DFT results

a collision-limit estimate on CCSD(T)//PBE0-D3(BJ) predicts that the gas-phase reaction Ni(PMe3)2 → Ni(PMe3) + PMe3 (remark: not checked against measurements; a ground state's spin is unsure; a large T1 diagnostic) has an upper limit of log10 k∞ (k∞ in s⁻¹) at 200 °C of -6.3, an upper limit of log10 k∞ (k∞ in s⁻¹) at 300 °C of -1.9 and an upper limit of log10 k∞ (k∞ in s⁻¹) at 400 °C of 1.1. transition-state theory on r2SCAN+rVV10 (no better than guessing on published processes) predicts that the initial uptake of tetrakis(dimethylamido)molybdenum after the inhibitor aniline (100 Pa; a layer with a one-molecule gap in each cell wherever it stays) on bare TiN(100) versus amorphous SiO2 with 4.1 OH per nm² (precursor at 10 Pa) (remark: this method missed its lab check on sticking probabilities; first steps on ideal surfaces, not a film's selectivity; one patch of a glass that a learned potential made; the slab has a lower form; this approach missed its lab check on selectivity; uptake on SiO2 may be too high; uptake on TiN(100) is rough) has a log₁₀ of the uptake selectivity ratio, TiN(100) over SiO2, at 150 °C of -22.1, a log₁₀ of the uptake selectivity ratio, TiN(100) over SiO2, at 250 °C of -19.9 and a log₁₀ of the uptake selectivity ratio, TiN(100) over SiO2, at 350 °C of -18.4. r2SCAN ΔSCF predicts that an O atom (bonded to 1 Al at 1.85 Å and 3 Hf at 2.04 to 2.76 Å; 1.8 Å into the amorphous HfO2 from the electrode's outer plane) in a stack of Ti3AlC(001)/amorphous HfO2/Ti3AlC(001) (remark: atoms' shifts narrowly missed their lab check; one small model of the interface; the stack's own moments are left out; the shift's zero is unsure by a few tenths of an eV) has an O 1s CLS vs. mean BE in a-HfO2 at 3–5.5 Å from the metal of -0.60 eV. r2SCAN gives a Zn atom (neighbours O at 1.87, 1.87, 2.07 and 2.08 Å; H at 1.85 Å; nearest metal Zn at 2.81 Å; 1.85 Å from the defect) at interstitial H (charge 0; as H on metal; nearest metals Zn at 1.7 Å, Zn at 1.9 Å, In at 2.7 Å, Ga at 2.9 Å and Ga at 3.1 Å) in amorphous InGaZnO4 quenched at 270 K/ps (remark: a learned potential made the glass; the structure isn't a minimum in HSE06; this form is never the stable one in HSE06) a s-like net spin within the atom's PAW radius of -0.011 electrons, a p contribution to the atom's net spin in its projector augmented-wave (PAW) sphere of -0.008 electrons and a d contribution to the atomic spin moment inside the PAW sphere of 0.097 electrons. harmonic transition-state theory on r2SCAN+rVV10//rev-vdW-DF2 gives the reaction Zn(C2H5)(dmap)* → Zn(C2H5)* + dmap* on Cu(111) (dmap: 1-dimethylamino-2-propoxide) (remark: the same calculation in rev-vdW-DF2 missed its lab check on barriers; DFT didn't follow the whole path) a log10 of the forward rate constant in s⁻¹ at 200 °C of 10.4, a log10 of the forward rate constant in s⁻¹ at 300 °C of 10.8, a log10 of the forward rate constant in s⁻¹ at 400 °C of 11.0, a common logarithm of the rate constant of the back reaction in s⁻¹ per site, at 300 °C and unit coverages of 7.8 and a log10 γ at 300 °C, γ = reaction probability per gas-surface collision of 0.0. PBEsol predicts that SrTiO3 (perovskite, 4 f.u. cell, 1 Ba in place of Sr) ((110) film at -2% biaxial strain, space group Pmm2, pseudocubic axes a ≤ b, single domain at 0 K and fixed strain) (remark: the same calculation in r2SCAN+rVV10 missed its lab check; functionals disagree over twofold along one direction; functionals disagree on how polar it is; for one orientation of the dopants; the cell is polar, so this may be a frozen ferroelectric's response; omits the quantum motion that keeps real SrTiO3 non-polar) has an isotropic average of the static dielectric tensor of 127, a static dielectric constant ε_s normal to the film plane of 115, a static κ along the a axis of 126, a static dielectric constant along b of 126 and a static permittivity parallel to the c axis of 127. transition-state theory on ωB97M-V//r2SCAN+rVV10 predicts that the ligand transfer F* + Hhfac → hfac* + HF, which hands hfac to a top Zr atom (originally bonded to 5 F and 3 O) on F-covered monoclinic ZrO2(-111), 18.0 F atoms/nm² (1.33 nm² cell) (remark: r2SCAN+rVV10 missed its lab check on barriers; a lower path may exist; the starting site has a lower form; the surface is metastable, as it has a lower form) has a log10 of the rate per vacant site in s⁻¹ for barrier crossing from the gas phase, 1 Torr and 150 °C of -5.3, a log10 of the rate per vacant site in s⁻¹ for barrier crossing from the gas phase, 1 Torr and 250 °C of -4.4, a log10 of the rate per vacant site in s⁻¹ for barrier crossing from the gas phase, 1 Torr and 350 °C of -3.7, a log10 of the unimolecular rate constant in s⁻¹ at 150 °C, adsorbed state to transition state of -0.4, a log10 of the unimolecular rate constant in s⁻¹ at 250 °C, adsorbed state to transition state of 2.1 and a log10 of the unimolecular rate constant in s⁻¹ at 350 °C, adsorbed state to transition state of 3.8. PBEsol + Landauer transport gives interstitial O at the asymmetric 48.9° Σ51 (1 -4 0)/(-10 -2 7) grain boundary in bcc Mo (site ranked 36 of 121 from the most stable by a learned potential, 0.81 solute atoms per nm²) (remark: the same calculation in r2SCAN missed its lab check on pure metals' clean boundaries) a ΔRA relative to the clean boundary of 0.041 fΩ m², an AR of 1.02 fΩ m², a mean probability of electron backscattering into the (1 -4 0) grain for incidence from that grain of 57.2 %, a mean probability of electron backscattering into the (-10 -2 7) grain for incidence from that grain of 55.1 % and a specific Landauer conductance (per unit area) of 0.5492 ×10¹⁵ S/m². r2SCAN predicts that an O atom (bonded to 2 In, 1 Ga and 1 Zn; 3.16 Å from the defect) at interstitial H (charge -1; as H on metal; nearest metals In at 1.7 Å, Zn at 1.9 Å, Ga at 2.3 Å, Ga at 2.9 Å and In at 3.3 Å) in amorphous In-Ga-Zn oxide (In:Ga:Zn = 1:3:2) (remark: not checked against measurements; a learned potential made the glass; usually not the lowest form at this charge; without the cell's charged background, about 0.2 eV higher per unit of positive charge; with the core hole its sign may differ) has an O 1s XPS binding energy shift (initial-state approximation) referenced to the mean of all O sites in the defect-free film of -0.72 eV and an initial-state chemical shift of the O 1s XPS binding energy from the same atom's defect-free value of -0.60 eV. optB88-vdW//rev-vdW-DF2 predicts that the Si(CH3)3(OC(CF3)(CHC(CF3)(O))) adsorbate on the (111) surface of iridium (remark: the same calculation in rev-vdW-DF2 missed its lab check) has an adsorption energy E_ads (negative = bound) of -2.15 eV and an E_f vs. CH4(g), SiH4(g), H2O(g), HF(g) and H2(g) of 7.42 eV. transition-state theory on r2SCAN+rVV10 (no better than guessing on published processes) gives the initial uptake of MoCl5 after the inhibitor butanal (100 Pa; a full layer wherever it stays) on bare Mo(110) against SiOCH (modelled by methylated amorphous SiO2 with 2.8 Si-CH3 and 1.4 OH per nm²) (precursor at 10 Pa) (remark: this method missed its lab check on sticking probabilities; first steps on ideal surfaces, not a film's selectivity; one patch of a glass that a learned potential made; the limits are for a further step that takes 1 s or no time; the slab may have a lower form; this approach missed its lab check on selectivity; uptake on Mo(110) is rough) a lower limit of log10 r_uptake(Mo(110)) − log10 r_uptake(SiOCH) at 400 °C of 1.0, a lower limit of log10 r_uptake(Mo(110)) − log10 r_uptake(SiOCH) at 550 °C of -1.6, an upper bound on log10 of the uptake-rate ratio, Mo(110) to SiOCH, at 400 °C of 2.2 and an upper bound on log10 of the uptake-rate ratio, Mo(110) to SiOCH, at 550 °C of 1.9. r2SCAN gives a Ga atom (bonded to 5 O; to 6 O without the defect; 3.67 Å from the defect) at an O vacancy (charge +2; the missing O was bonded to 2 In and 1 Ga; nearest metals Ga at 2.1 Å, In at 2.4 Å, In at 2.7 Å, Ga at 3.0 Å and Ga at 3.4 Å) in indium gallium oxide (amorphous, 1 In per 2 Ga) (remark: not checked against measurements; a learned potential made the glass; without the cell's charged background, about 0.2 eV higher per unit of positive charge; with the core hole its sign may differ) a Ga 1s XPS binding energy shift (initial-state approximation) referenced to the mean of all Ga sites in the defect-free film of 0.12 eV and an initial-state chemical shift of the Ga 1s XPS binding energy from the same atom's defect-free value of 0.53 eV. rev-vdW-DF2//r2SCAN+rVV10 predicts that the etch step HBr(g) → Br (on 1 Hf) + H (on 1 O) (HBr splitting its H-Br bond, starting over Hf and O) on bare (-111) surface of monoclinic HfO2 (1.31 nm² cell) (remark: not checked against measurements) has a ΔE_rxn (separated reactants → product) of -1.93 eV. HSE06-D3//r2SCAN+rVV10 gives AlMe3 adsorbed on a free monolayer of h-BN (coverage 0.74 per nm², intact) (remark: not checked against measurements) an adsorption energy relative to half a TMA dimer in the gas phase of -0.06 eV. ωB97X-D3(BJ) predicts that gaseous In(CF3)2⁻ (singlet, anion of: bis(trifluoromethyl)indium) has a centre-to-ligand In–C distance of 2.371 angstrom and a bond angle ∠(C–In–C) of 90 degrees. scalar-relativistic Hartree-Fock predicts that an isolated C⁰–Mg⁰ atom pair (lowest electronic state found, classical scattering by the repulsive part of the potential, by centre-of-mass energy) (remark: not checked against measurements) has an elastic momentum-transfer cross section Q_m at 100 eV of 1.72 Å², an elastic momentum-transfer cross section Q_m at 300 eV of 0.836 Å², an elastic momentum-transfer cross section Q_m at 1000 eV of 0.340 Å² and an elastic momentum-transfer cross section Q_m at 3000 eV of 0.116 Å².